Simulation summary

Formula & Space group & Theory & Computed minimum direct band gap [eV] & Computed band gap including spin-orbit coupling [eV] \\
\hline
BaCoSbO$_{5}$ & C2/c, No. 15 & HSE06 & 3.02 & 2.94 \\